We ran transition-state theory on r²SCAN+rVV10 (no better than guessing on published processes) on the initial uptake of bis(ethylcyclopentadienyl)ruthenium after the inhibitor (dimethylamino)trimethylsilane (100 Pa; a layer with a one-molecule gap in each cell wherever it stays) on clean Ru(0001) surface versus an a-Ta2O5 surface with 4.7 OH groups per nm² (precursor at 10 Pa) (remark: this method missed its lab check on sticking probabilities; first steps on ideal surfaces, not a film's selectivity; one patch of a glass that a learned potential made; the slab has a lower form; this approach missed its lab check on selectivity; uptake on Ru(0001) may be too high) and found that its base-10 logarithm of the uptake rate on Ru(0001) relative to Ta2O5 at 150 °C is 29.1.